First-principles data

Within r2SCAN meta-GGA, cubic VFeRuGa (space group F-43m, no. 216) is found to have an unscreened plasma frequency of 1.12 eV, a Fermi velocity v_F (rms) of 2.68 ×10⁵ m/s and a product of resistivity and mean free path of 106 ×10⁻¹⁶ Ω m². Within r²SCAN+rVV10, rhombohedral Rb3TaPoSe3 (space group R3m, no. 160) is found to have an electron effective mass of 1.30 m₀. YAuTe2 (space group Imm2) was studied in r²SCAN+rVV10, where its calculated E_g^SOC equals 0.00 eV. Within r2SCAN meta-GGA, orthorhombic CdAs (space group Pbca, no. 61) is found to have a compression modulus of 59 GPa. tetragonal Sc5CuZn4 (space group P4/mmm, no. 123) was studied in r2SCAN meta-GGA, where its Sc 3d contribution to N(E_F) in states per eV per Sc atom equals 1.09, its Cu 3d contribution to N(E_F) in states per eV per Cu atom equals 0.11 and its Zn 3d contribution to N(E_F) in states per eV per Zn atom equals 0.020. Within HSE06 hybrid DFT, monoclinic K2ScPuS4 (space group P2/m, no. 10) is found to have a calculated direct band gap of 2.26 eV. cubic ZnCo2Se4 (space group Fd-3m, no. 227) was studied in HSE06 hybrid DFT, where its calculated electronic band gap equals 1.08 eV. Within r²SCAN+U+rVV10, RbInCrBr6 (space group P312) is found to have a m_h (∥ ab) of 10 m₀.